DFT results

Nb1 Si2 (space group P6222), oxygen interstitial (O_i), lowest-energy site, O coordinated by 2 Si by r²SCAN → smallest ħω of the three localized O modes in a rigid host lattice 39 meV, second-lowest of the three local vibrational mode energies of O (host atoms fixed) 41 meV, highest O vibrational frequency ħω in the rigid-lattice approximation 95 meV
N1 W1 (space group Pm-3m), O bound to the N vacancy, nearest neighbors of O: 4 W by r²SCAN → smallest ħω of the three localized O modes in a rigid host lattice 44 meV, second-lowest of the three local vibrational mode energies of O (host atoms fixed) 64 meV, highest O vibrational frequency ħω in the rigid-lattice approximation 64 meV